Calculated properties

compound; space group; case; method; result
AgCuF6; R-3, no. 148; +1.2% biaxial strain parallel to (11-20); SevenNet-0 (machine-learned potential); "energy difference ΔE with respect to the unstrained lattice 0.623 meV atom⁻¹; mean in-plane stress (negative in compression) 0.589 GPa"
ordered Sr0.25Ca0.75S; P4/mmm, no. 123; [110] axis strained uniaxially by +0.75%; PET-OMat-S (machine-learned potential); "energy difference ΔE with respect to the unstrained lattice 0.466 meV atom⁻¹; applied uniaxial stress (σ > 0 for tension) 0.795 GPa"
Ga2S2Te; Cc, no. 9; [100] axis strained uniaxially by +3%; DFT (r2SCAN); "energy difference ΔE with respect to the unstrained lattice 3.371 meV atom⁻¹; applied uniaxial stress (σ > 0 for tension) 1.323 GPa"
ZnSe; -; +4.5% strain along the [110] axis, no transverse cell relaxation; DFT (r2SCAN); "energy difference ΔE with respect to the unstrained lattice 14.80 meV atom⁻¹; applied uniaxial stress (σ > 0 for tension) 4.630 GPa"
CrMn2Ga; Fm-3m, no. 225; +1.2% biaxial strain parallel to (001); PET-OMat-S (machine-learned potential); "energy difference ΔE with respect to the unstrained lattice 2.252 meV atom⁻¹; mean in-plane stress (negative in compression) 2.542 GPa"
CdHg5S4Te2; P3m1, no. 156; [11-20] axis strained uniaxially by +1%; Stillinger-Weber (force field); "energy difference ΔE with respect to the unstrained lattice 0.429 meV atom⁻¹; applied uniaxial stress (σ > 0 for tension) 0.505 GPa"
zinc-blende GaAs; F-43m; +4.5% shear strain between [001] and [110]; DFT (r2SCAN); "energy difference ΔE with respect to the unstrained lattice 8.673 meV atom⁻¹; σ_shear 2.712 GPa"
Hg3Zn5S5Se3; P3m1; +1.2% biaxial strain in the (0001) plane; DFT (r2SCAN); "energy difference ΔE with respect to the unstrained lattice 2.200 meV atom⁻¹; mean in-plane stress (negative in compression) 1.258 GPa"
InGaP2; P3m1; -0.75% uniaxial strain along [1-100]; DFT (PBEsol); "energy difference ΔE with respect to the unstrained lattice 0.479 meV atom⁻¹; applied uniaxial stress (σ > 0 for tension) -0.789 GPa"
rock-salt BaO; Fm-3m, no. 225; +0.5% biaxial strain parallel to (001); DFT-LDA; "energy difference ΔE with respect to the unstrained lattice 0.477 meV atom⁻¹; mean in-plane stress (negative in compression) 0.856 GPa"
Zr3S3SeTe2; Cm, no. 8; +3% biaxial strain parallel to (001); r2SCAN+D3(BJ); "energy difference ΔE with respect to the unstrained lattice 21.12 meV atom⁻¹; mean in-plane stress (negative in compression) 4.120 GPa"
orthorhombic MgSiN2; Pna21; +1.5% biaxial strain in the (100) plane; DFT (r2SCAN); "energy difference ΔE with respect to the unstrained lattice 5.432 meV atom⁻¹; mean in-plane stress (negative in compression) 5.401 GPa"
chalcopyrite CdSnAs2; I-42d, no. 122; [110] axis strained uniaxially by +1%; DFT (PBEsol); "energy difference ΔE with respect to the unstrained lattice 0.570 meV atom⁻¹; applied uniaxial stress (σ > 0 for tension) 0.651 GPa"
MgZn3S2Te2; C2, no. 5; +1.6% strain along the [100] axis, no transverse cell relaxation; DFT (PBEsol); "energy difference ΔE with respect to the unstrained lattice 1.659 meV atom⁻¹; applied uniaxial stress (σ > 0 for tension) 1.360 GPa"
ScNbO4; Cmc21, no. 36; +0.8% biaxial strain parallel to (001); DFT (PBEsol); "energy difference ΔE with respect to the unstrained lattice 1.397 meV atom⁻¹; mean in-plane stress (negative in compression) 2.215 GPa"
La2Zn2AsSbO2; P4mm; +0.8% biaxial strain in the (001) plane; MACE-MPA-0 (machine-learned potential); "energy difference ΔE with respect to the unstrained lattice 0.929 meV atom⁻¹; mean in-plane stress (negative in compression) 0.909 GPa"